Calculations on the aqueous conversion of [Ga(C3H2O4)(H2O)4]⁺ (octahedral, singlet, ligand bound by 2 carboxyl O) to [Ga(C3H3O4)(OH)(H2O)4]⁺ (octahedral, singlet, ligand bound by 1 carboxyl O, protonated at carboxyl O) (balanced by liquid water; ligand, in any protonation state: malonate) with PBE0-D3(BJ)/SMD//B3LYP-D4 with no outer waters (remark: not checked against measurements) yield a ΔG⦵ at 25 °C of 15.2 kJ/mol.